{"formula": "Al4 N1 P2 Sb1", "sg": "P3m1", "xc": "PET-OMat-S (machine-learned potential)", "heat of formation [eV atom⁻¹]": -0.38}
{"formula": "C1 Co3 Rh1", "sg": "Pm-3m", "xc": "SCAN+rVV10", "remark": "doubtful", "volume [Å^3/atom]": 10.6}